Simulation summary

* As3Fe2P5Si8 [P1, triclinic]: SevenNet-l3i5 (machine-learned potential) Hill shear modulus 41.70 GPa, E_VRH 109.4 GPa, maximum zone-centre vibrational frequency of the computational cell 438.9 cm-1, formation energy referenced to the P1 phases of FeSi4P4 and FeSi4As4 2.329 meV per atom, Poisson's ratio (Voigt–Reuss–Hill average) 0.312, polycrystalline longitudinal elastic wave velocity vl 6.226 km s⁻¹